{"formula": "fcc Au", "xc": "WC", "density of states within about 0.2 eV of the Fermi level [states/eV per atom]": 0.285, "mean Fermi velocity [10⁵ m/s]": 13.32}